Relaxed structures from a DFT study of the etch step *OH + *OH → *O + H2O(g) (H2O forming from OH and a neighbouring OH; once the site has reacted with 2 HF) on bare rutile GeO2(110)

They can include metastable forms, forms that only their symmetry keeps from distorting, and reference structures, such as a clean host or a free molecule. Many lattices were held, and may come from another functional. Learned potentials proposed many of the starting structures, and made any amorphous part.

A slab (2 F, 48 Ge and 95 O atoms), relaxed in r2SCAN+rVV10 with the first 72 atoms held:
145
Lattice="10.6193 0 0 3.3333 10.0826 0 0 0 25" pbc="T T F"
O 6.471 0.84 6
O 8.796 2.521 6
O 11.121 4.201 6
O 2.828 5.881 6
O 5.153 7.562 6
O 7.478 9.242 6
Ge 5.308 0 7.066
Ge 7.633 1.681 7.066
Ge 9.959 3.361 7.066
Ge 12.284 5.041 7.066
Ge 3.99 6.722 7.066
Ge 6.316 8.402 7.066
O 8.778 0.096 7.162
O 4.163 1.584 7.163
O 11.103 1.776 7.162
O 6.489 3.264 7.163
O 2.809 3.457 7.162
O 8.814 4.944 7.163
O 5.135 5.137 7.162
O 11.139 6.625 7.163
O 7.46 6.818 7.162
O 2.846 8.305 7.163
O 9.786 8.498 7.162
O 5.171 9.986 7.163
Ge 10.618 0 7.459
Ge 2.324 1.68 7.459
Ge 4.649 3.361 7.459
Ge 6.975 5.041 7.459
Ge 9.3 6.722 7.459
Ge 11.626 8.402 7.459
O 6.47 0.84 8.44
O 8.796 2.52 8.44
O 11.121 4.2 8.44
O 2.827 5.881 8.44
O 5.153 7.561 8.44
O 7.478 9.242 8.44
O 10.617 0 9.256
O 2.323 1.68 9.256
O 4.649 3.361 9.256
O 6.974 5.041 9.256
O 9.299 6.722 9.256
O 11.625 8.402 9.256
Ge 6.47 0.84 10.282
Ge 8.795 2.52 10.282
Ge 11.121 4.2 10.282
Ge 2.827 5.881 10.282
Ge 5.152 7.561 10.282
Ge 7.478 9.242 10.282
O 8.347 0.692 10.391
O 4.593 0.988 10.39
O 10.672 2.372 10.391
O 6.918 2.668 10.39
O 2.378 4.053 10.391
O 9.244 4.349 10.39
O 4.704 5.733 10.391
O 11.569 6.029 10.39
O 7.029 7.413 10.391
O 3.275 7.71 10.39
O 9.355 9.094 10.391
O 5.601 9.39 10.39
Ge 1.161 0.84 10.512
Ge 3.486 2.52 10.512
Ge 5.811 4.201 10.512
Ge 8.137 5.881 10.512
Ge 10.462 7.562 10.512
Ge 12.788 9.242 10.512
O 10.617 -0.001 11.677
O 2.323 1.68 11.677
O 4.649 3.36 11.677
O 6.974 5.041 11.677
O 9.3 6.721 11.677
O 11.625 8.402 11.677
O 6.485 0.832 12.245
O 8.819 2.528 12.263
O 11.126 4.183 12.269
O 2.817 5.903 12.268
O 5.142 7.575 12.272
O 7.441 9.244 12.26
Ge 7.635 1.698 13.407
Ge 8.631 10.079 13.403
O 4.212 1.538 13.51
O 6.527 3.214 13.535
Ge 9.976 3.392 13.493
O 2.789 3.512 13.51
Ge 12.266 5.029 13.47
O 5.104 5.181 13.541
O 11.159 6.577 13.525
Ge 4.009 6.723 13.468
O 7.424 6.866 13.545
Ge 6.295 8.376 13.49
O 9.733 8.549 13.496
O 8.757 0.15 13.563
Ge 2.337 1.698 13.572
O 11.061 1.802 13.583
O 8.843 4.9 13.552
O 2.875 8.284 13.589
Ge 11.602 8.394 13.567
O 5.185 9.944 13.588
Ge 13.95 10.081 13.583
Ge 4.655 3.365 13.653
Ge 6.971 5.045 13.656
Ge 9.293 6.72 13.661
O 6.483 0.831 14.673
O 8.786 2.497 14.673
O 2.82 5.892 14.659
O 7.49 9.266 14.672
O 11.128 4.183 14.754
O 5.147 7.566 14.751
O 2.394 1.756 15.394
O 11.51 8.4 15.393
O 4.684 3.349 15.504
O 6.964 5.039 15.498
O 9.282 6.734 15.508
O 10.606 -0.001 15.698
Ge 6.467 0.839 16.477
Ge 8.797 2.514 16.463
Ge 2.812 5.892 16.45
Ge 7.475 9.266 16.47
Ge 1.324 0.978 16.585
Ge 12.619 9.11 16.587
O 2.39 4.121 16.701
O 9.243 4.261 16.709
O 4.619 5.785 16.717
O 11.614 6.027 16.697
O 7.021 7.52 16.729
O 3.229 7.708 16.67
O 5.622 9.448 16.679
O 8.353 0.701 16.791
O 4.632 0.96 16.773
O 10.616 2.313 16.777
O 6.975 2.585 16.798
Ge 11.121 4.205 16.827
Ge 5.143 7.586 16.762
O 9.318 9.152 16.791
Ge 3.539 2.608 16.895
Ge 5.8 4.251 16.871
Ge 8.118 5.877 16.864
Ge 10.41 7.503 16.897
O 2.304 1.714 17.869
O 6.949 5.079 17.943
O 11.621 8.428 17.884
O 4.695 3.381 17.98
O 9.283 6.675 17.969
F 5.052 7.708 18.497
F 11.133 4.195 18.557
